Calculated properties

Within ωB97M-V/SMD//B3LYP-D4, the intermediate in the aqueous cleavage of the Si-O bond of Si(CH3)(OH)2-OSi(OH)3 (a cluster model of a low-k organosilicate) by acid hydrolysis with H3O⁺ (3 further explicit waters, etchant at 1 mol/L, associative path; at this point: adduct) is found to have a Wiberg bond index (WBI) for the Si-O bond to the departing group of 0.39, an IAO net charge q(Si) of the central atom of 1.79 e and an IAO charge q(O) of the leaving atom of -0.86 e.

the second transition state in the aqueous cleavage of the Si-O bond of SiH(OSiH3)2-OSiH3 (a cluster model of hydrogen silsesquioxane) by water (helped by H3PO4) (3 further explicit waters, etchant at 1 mol/L, associative path; at this point: Si-O breaks and 2 H transfers) was studied in ωB97M-V/SMD//B3LYP-D4, where its Wiberg bond index (WBI) for the Si-O bond to the departing group equals 0.47, its IAO net charge q(Si) of the central atom equals 1.61 e and its IAO charge q(O) of the leaving atom equals -0.98 e.

the first intermediate in the aqueous cleavage of the Si-O bond of Si(C2H5)(OH)2-OSiH3 (a cluster model of a low-k film or a silane's monolayer) by HF (3 further explicit waters, etchant at 1 mol/L, associative path; at this point: adduct) was studied in ωB97M-V/SMD//B3LYP-D4, where its Wiberg bond index (WBI) for the Si-O bond to the departing group equals 0.49, its IAO net charge q(Si) of the central atom equals 1.80 e, its IAO charge q(O) of the leaving atom equals -0.99 e and its Wiberg bond index of the newly formed Si–F bond equals 0.45.

Within ωB97M-V/SMD//B3LYP-D4, the third transition state in the aqueous cleavage of the Si-O bond of SiF3-OSi(CH3)3 (a cluster model of a silylated oxide or low-k film) by F⁻ (3 further explicit waters, etchant at 1 mol/L, associative path; at this point: 3 H transfers) is found to have a Wiberg bond index (WBI) for the Si-O bond to the departing group of 0.51, an IAO net charge q(Si) of the central atom of 1.95 e and an IAO charge q(O) of the leaving atom of -0.97 e.

the intermediate in the aqueous cleavage of the Si-O bond of Si(CH3)2(OH)-OH (a cluster model of a low-k organosilicate) by HF (3 further explicit waters, etchant at 1 mol/L, associative path; at this point: adduct) was studied in ωB97M-V/SMD//B3LYP-D4, where its Wiberg bond index (WBI) for the Si-O bond to the departing group equals 0.63, its IAO net charge q(Si) of the central atom equals 1.72 e, its IAO charge q(O) of the leaving atom equals -0.82 e and its Wiberg bond index of the newly formed Si–F bond equals 0.44.

the first transition state in the aqueous cleavage of the Si-O bond of Si(OSiH3)F2-OSiH3 (a cluster model of SiO2) by H2PO4⁻ (3 further explicit waters, etchant at 1 mol/L, associative path; at this point: Si-O forms) was studied in ωB97M-V/SMD//B3LYP-D4, where its Wiberg bond index (WBI) for the Si-O bond to the departing group equals 0.75, its IAO net charge q(Si) of the central atom equals 2.02 e, its IAO charge q(O) of the leaving atom equals -1.01 e and its Wiberg index for the partially formed Si-O bond equals 0.16.

the first transition state in the aqueous cleavage of the Si-O bond of Si(OH)3-OB(OH)3⁻ (a cluster model of borosilicate glass) by H3PO4 (3 further explicit waters, etchant at 1 mol/L, associative path; at this point: Si-O forms) was studied in ωB97M-V/SMD//B3LYP-D4, where its Wiberg bond index (WBI) for the Si-O bond to the departing group equals 0.68, its IAO net charge q(Si) of the central atom equals 1.88 e, its IAO charge q(O) of the leaving atom equals -0.88 e and its Wiberg index for the partially formed Si-O bond equals 0.26.

the first transition state for Si-O bond breaking in aqueous etching of SiO2 (cluster model Si(OSiH3)2F-OSiH3, H2O attack assisted by HF) (3 further explicit waters, etchant at 1 mol/L, associative path; at this point: Si-O forms) was studied in ωB97M-V/SMD//B3LYP-D4, where its Wiberg bond index (WBI) for the Si-O bond to the departing group equals 0.69, its IAO net charge q(Si) of the central atom equals 1.95 e, its IAO charge q(O) of the leaving atom equals -1.00 e and its Wiberg index for the partially formed Si-O bond equals 0.21.

Within ωB97M-V/SMD//B3LYP-D4, the third intermediate in the aqueous cleavage of the Si-O bond of Si(OSi(OH)3)F2-OSi(OH)3 (a cluster model of SiO2) by F⁻ (3 further explicit waters, etchant at 1 mol/L, associative path; at this point: adduct) is found to have a Wiberg bond index (WBI) for the Si-O bond to the departing group of 0.47, an IAO net charge q(Si) of the central atom of 1.92 e and an IAO charge q(O) of the leaving atom of -0.98 e.

the intermediate in the aqueous cleavage of the Si-O bond of Si(CH3)(OH)2-OSiH3 (a cluster model of a low-k organosilicate) by OH⁻ (3 further explicit waters, etchant at 1 mol/L, associative path; at this point: adduct) was studied in ωB97M-V/SMD//B3LYP-D4, where its Wiberg bond index (WBI) for the Si-O bond to the departing group equals 0.51, its IAO net charge q(Si) of the central atom equals 1.76 e and its IAO charge q(O) of the leaving atom equals -1.05 e.

Within ωB97M-V/SMD//B3LYP-D4, the first intermediate in the aqueous cleavage of the Si-O bond of Si(OSiH3)2F-OSiH3 (a cluster model of SiO2) by F⁻ with NH4⁺ (3 further explicit waters, etchant at 1 mol/L, its parts already together, associative path; at this point: adduct) is found to have a Wiberg bond index (WBI) for the Si-O bond to the departing group of 0.67, an IAO net charge q(Si) of the central atom of 1.93 e and an IAO charge q(O) of the leaving atom of -1.00 e.

Within ωB97M-V/SMD//B3LYP-D4, the fourth transition state in the aqueous cleavage of the Si-O bond of SiF3-OSi(CH3)3 (a cluster model of a silylated oxide or low-k film) by HF with H3O⁺ (3 further explicit waters, etchant at 1 mol/L, its parts already together, associative path; at this point: Si-O breaks) is found to have a Wiberg bond index (WBI) for the Si-O bond to the departing group of 0.04, an IAO net charge q(Si) of the central atom of 2.07 e and an IAO charge q(O) of the leaving atom of -0.81 e.